First-principles data

## pentamolybdenum trisilicide (Mo₅Si₃) [I4/mcm], (100) face, outer planes as cut: Mo2/Mo2Si2/Mo2/Si2 at depths of 0.0/0.7/1.5/2.4 Å, axes: 9.7 × 9.7 × 4.9 Å
rev-vdW-DF2 results
remark: not checked against measurements
workfunction: 4.5 eV

## nickel monoaluminide (NiAl) [Pm-3m], (2 -1 1) free surface, unreconstructed, vicinal to Al-ended (100), lowest-energy edge termination in PBEsol at midway chemical potentials, whose least coordinated atom is Al with 6 neighbours, stoichiometric
RPBE on rescaled PBEsol geometries results
remark: not checked against measurements
workfunction: 4.0 eV